* amorphous In-Ga-Zn-O (In:Ga:Zn = 2:1:3), O atom (bonded to 1 In and 3 Zn at 1.97 to 2.10 Å), no defects, quench #7: DFT (r2SCAN) (remark: such values missed their lab check; a learned potential made the glass) ¹⁷O QCC (C_Q) -2.92 MHz, asymmetry parameter η of the electric field gradient tensor 0.86
* amorphous In-Ga-Zn-O (In:Ga:Zn = 2:1:2), O atom (bonded to 2 In and 1 Ga; 3.47 Å from the defect) at an O vacancy holding one H (charge +1; as H on metal; the missing O was bonded to 1 In, 1 Ga and 1 Zn; nearest metals Ga at 1.7 Å, In at 2.3 Å, Zn at 2.4 Å, In at 3.3 Å and Zn at 3.3 Å): DFT (r2SCAN) (remark: such values missed their lab check; a learned potential made the glass) ¹⁷O QCC (C_Q) 4.62 MHz, asymmetry parameter η of the electric field gradient tensor 0.80
* amorphous In-Ga-Zn-O (In:Ga:Zn = 5:1:6), O atom (neighbours Ga at 1.86 Å (which has 4 O), In at 2.13 Å (4 O), In at 2.19 Å (5 O); 1.49 Å from the defect) at an O vacancy (charge +2; the missing O was bonded to 2 In and 1 Ga; nearest metals Ga at 1.8 Å, In at 2.4 Å, In at 2.6 Å, Zn at 3.2 Å and In at 3.5 Å): LAK on r²SCAN geometries (remark: such values missed their lab check; a learned potential made the glass) ¹⁷O QCC (C_Q) 5.49 MHz, asymmetry parameter η of the electric field gradient tensor 0.34
* amorphous In-Ga-Zn-O (In:Ga:Zn = 1:4:1), O atom (bonded to 4 Ga; 3.45 Å from the defect) at interstitial H (charge -1; as a hydroxyl; nearest metals Ga at 2.4 Å, Ga at 2.6 Å, Zn at 2.7 Å, Ga at 2.8 Å and In at 3.0 Å): HSE06 on r²SCAN geometries (remark: such values missed their lab check; a learned potential made the glass; it may ionize in a larger cell; metals trap two of the electrons, and in HSE06 such forms are almost never as stable as charge +1) ¹⁷O QCC (C_Q) 1.75 MHz